Simulation summary

crystal & system & theory & remark & ²H QCC (C_Q) [MHz] & η$_Q$ \\
\hline
amorphous multicomponent oxide with In, Ga and Zn cations in a mole ratio of 1:3:2 & H atom (of a hydroxyl; nearest O at 0.995 and 1.63 Å; its O has Ga at 1.90 Å (which has 4 O), Ga at 1.96 Å (4 O)) at an O vacancy holding two H (charge +2; as one H on metal and a hydroxyl; the missing O was bonded to 2 In and 1 Ga; nearest metals Ga at 1.9 Å, In at 2.1 Å, In at 2.2 Å, Ga at 3.2 Å and Ga at 3.2 Å) & HSE06 on r2SCAN geometries & such values missed their lab check, which had only other elements; a learned potential made the glass & 0.202 & 0.10 \\
amorphous ternary oxide containing indium and gallium in a mole ratio of 1 to 1 & H atom (neighbours Ga at 1.65 Å (which has 3 O), In at 1.95 Å (5 O); nearest O at 2.52 and 2.61 Å) at an O vacancy holding two H (charge +2; as one H on metal and a hydroxyl; the missing O was bonded to 1 In and 2 Ga; nearest metals In at 2.0 Å, Ga at 2.2 Å, Ga at 2.2 Å, Ga at 3.2 Å and In at 3.3 Å) & DFT-r2SCAN & such values missed their lab check, which had only other elements; a learned potential made the glass; the structure isn't a minimum in HSE06 & 0.075 & 0.21 \\